| crystal | symmetry | system | functional | remark | initial-state N 1s core-level shift (CLS) in binding energy vs. pristine bulk, mean over 2 atoms 2.1 Å from the defect centre [eV] | initial-state N 1s core-level shift (CLS) in binding energy vs. pristine bulk, mean over 2 atoms 2.6 Å from the defect centre [eV] | initial-state N 1s core-level shift (CLS) in binding energy vs. pristine bulk, mean over 2 atoms 3.1 Å from the defect centre [eV] |
|---|---|---|---|---|---|---|---|
| h-BN | P63/mmc | O on N's site next to Si on B's site, at the measured lattice, charge 0 | r2SCAN meta-GGA | such values missed their lab check | -0.68 | 0.45 | 0.42 |